First-principles data

compound, symmetry, case, theory, result
GeSb₂S₄, "R3̄m, No. 166", "biaxial ε∥ = -3%, (0001) plane", rVV10, lowest optical phonon at the zone centre (negative if imaginary) 40.11 cm⁻¹
Pb₅SnTe₆, "P3̄m1, No. 164", -, HSE06, computed smallest direct gap 0.987 eV
Ag2CdSnBr6, R3, -, r2SCAN, elastic constant C13 31.73 GPa; elastic constant C33 46.72 GPa; elastic constant C44 8.46 GPa; Poisson's ratio (Hill average) 0.404; longitudinal speed of sound in a polycrystal 2.968 km/s; transverse speed of sound in a polycrystal 1.190 km/s
Ti₂NbAlC₂, "P6₃mc, No. 186", -, PET-OMat-S (machine-learned potential), shear modulus (Hill average) 122.1 GPa; Young's modulus (Hill average) 294.5 GPa; elastic constant C11 333.8 GPa; elastic constant C12 88.22 GPa; elastic constant C13 88.30 GPa; elastic constant C33 308.1 GPa